Calculated properties

Formula  Space group  Method  Remark  Calculated energy gap [eV]
BeAl2Si2O8  I4_1/acd, no. 142  DD-RSH-CAM  -  9.9
Sr4MnTi3O12  Im-3m, no. 229  r2SCAN+U  -  1.9
Hg3(BF4)2F4  C2/c  HSE06+D3  -  3.7
Dy4Zn3Al3As9  P-3m1, no. 164  DFT (r2SCAN)  4f levels left out  0.7